Simulation summary

Formula & Space group & System & Theory & Remark & Result & experimental value \\
\hline
orthorhombic Na2 P2 Si1 & No. 72 & - & r2SCAN & - & average volume per atom 22 Å³ per atom & - \\
monoclinic Ca1 Cd2 K2 Te4 & No. 12 & - & DD-PBE0 & - & calculated E$_g$^dir 2.317 eV & - \\
orthorhombic Ir1 Ru5 Ti2 & No. 38 & - & r2SCAN & - & density of electronic states g(E) within roughly 0.2 eV on either side of the Fermi level 1.052 states/eV per atom & - \\
rhombohedral Hf1 N2 Zn1 & No. 166 & - & PET-MAD-S 1.6 (machine-learned potential) & - & second-order elastic constant C$_{44}$ 49.96 GPa; VRH Poisson's ratio 0.311 & - \\
ZnTiO3 & Pnma & on the lattice of ZnZrO3 & r2SCAN & doubtful: a control may not isolate what it is meant to, or may not be quite as described & relative permittivity ε$_r$ (electronic contribution, averaged over directions) 6.358 & - \\
monoclinic Nb1 O7 Sn2 Ta1 & No. 8 & +3% uniaxial strain along [001], other dimensions held & PBEsol & - & E(ε) − E(0) 4.277 meV/atom; uniaxial stress σ (positive in tension) 3.110 GPa & - \\
tetragonal Ag1 Br2 Rb1 & No. 129 & on the lattice of CsAgBr2 & HSE06 & - & calculated bandgap energy 2.8 eV & - \\
MgYNO & P4/mmm & - & r2SCAN+rVV10 & - & electron band mass 0.30 m_0 & - \\
VNi2Zn & P4/mmm & - & PBEsol & - & formation enthalpy -0.2 eV/atom & - \\
CsKRb2Mg4P4 & I4mm & +2% biaxial strain in the (100) plane & LDA & - & E(ε) − E(0) 4.310 meV/atom; mean in-plane stress (negative in compression) 1.276 GPa & - \\
orthorhombic As1 O1 S2 Sb1 & No. 36 & - & LDA & - & highest Γ-point phonon frequency of the simulation cell 612.0 1/cm & - \\
orthorhombic lanthanum indate & No. 62 & -0.75% uniaxial strain along [100] & PBEsol & without LO-TO splitting & top zone-centre optical mode 594 1/cm & - \\
rhombohedral Ca1 Cu1 & No. 166 & - & rSCAN & - & formation enthalpy -0.1 eV/atom & - \\
MgZnSi & F-43m & - & PBEsol & - & second-order elastic constant C$_{44}$ 36.70 GPa; direction-averaged ω$_p$ 3.902 eV; direction-averaged ρλ 25.42 10⁻¹⁶ Ω m²; VRH Poisson's ratio 0.306; v$_L$ (polycrystal) 5.510 km s⁻¹; S-wave velocity of the polycrystalline material 2.914 km s⁻¹ & - \\
orthorhombic Cd2 Hg2 S1 Te3 & No. 25 & - & r2SCAN & - & minimum optical phonon frequency ω$_{min}$ at the Γ point (imaginary modes negative) 17.55 1/cm; Tr(κ$_L$)/3 at 300 K 0.705 W/(m K); average κ$_L$ at 300 K (isotopically pure) 0.707 W/(m K) & - \\
tetragonal Al1 Ca1 Ga1 S4 & No. 125 & - & PBEsol & - & Debye characteristic temperature from elastic data 356.4 K & - \\
RuNi4Al5 & P4/mmm & - & PBEsol & - & minimum optical phonon frequency ω$_{min}$ at the Γ point (imaginary modes negative) 92.95 1/cm; e-ph resistivity at 300 K (I ∥ ab) 8.778 μΩ cm; ρ$_c$ (phonon-limited, 300 K) 11.85 μΩ cm; λ$_e$-ph 0.240; electronic mean free path ℓ at 300 K 13.10 nm & - \\
trigonal Al1 Ge1 P1 S1 & No. 156 & - & LDA & - & static ε$_r$ 10 & - \\
monoclinic Cl1 Na1 O2 & No. 15 & - & HSE06 & - & calculated E$_g$^dir 4.415 eV & - \\
tetragonal Al1 P1 Se4 & No. 82 & - & PET-OMAD-S (machine-learned potential) & - & average volume per atom 25 Å³ per atom & - \\
tetragonal Al2 As3 In2 Sb1 & No. 115 & - & r2SCAN & - & average volume per atom 27 Å³ per atom & - \\
Mg2GeS4 & Fd-3m & - & PBEsol & - & Voigt–Reuss–Hill shear modulus 36.41 GPa; Hill Young's modulus E$_H$ 94.02 GPa; second-order elastic constant C$_{11}$ 111.1 GPa; second-order elastic constant C$_{12}$ 56.93 GPa; second-order elastic constant C$_{44}$ 44.40 GPa & - \\
tetragonal Al1 Fe1 Mn2 & No. 123 & - & PBEsol & - & average volume per atom 12 Å³ per atom & - \\
Ba2La2O2Se2S & C2/m & - & PBEsol & doubtful & hole effective mass (harmonic mean over directions) 1.335 m_0 & - \\
tetragonal In1 Pd2 Pt1 & No. 123 & - & PET-MAD-S 1.6 (machine-learned potential) & - & formation enthalpy -0.5 eV/atom & - \\
W2Ru5Ag & Amm2 & - & HSE06 & doubtful: it includes the strain energy of another functional's geometry & formation enthalpy 0.1 eV/atom & - \\
SrBi2O6 & P-31m & at 6 GPa & HSE06 & - & calculated bandgap energy 2.9 eV & SrBi2O6 (P-31m) at ambient pressure: optical gap 2.0 eV (diffuse reflectance) \\
cubic As1 Cu3 Se4 & No. 215 & at 0.5 GPa & SevenNet-0 (machine-learned potential) & without LO-TO splitting & top zone-centre optical mode 181 1/cm & - \\
cubic Al1 Co1 Zn1 Zr1 & No. 216 & - & vdW-DF2 & - & formation enthalpy -0.4 eV/atom & - \\
trigonal Ba2 Ca1 Nb2 O9 Sr1 & No. 164 & - & MACE-MPA-0 (machine-learned potential) & doubtful: the cell and its end members may not have kept one structure & energy relative to the composition-weighted average of Ba$_3$SrNb$_2$O$_9$ and Ca$_3$SrNb$_2$O$_9$ in their P$\bar{3}$m1 forms 25.92 meV/atom & - \\
rhombohedral Co1 Ni1 Pt2 Si2 & No. 160 & - & LDA & - & density of electronic states g(E) within roughly 0.2 eV on either side of the Fermi level 0.315 states/eV per atom & - \\
orthorhombic Hf1 S8 V2 W1 & No. 25 & - & r2SCAN+D3(BJ) & - & average volume per atom 19 Å³ per atom & - \\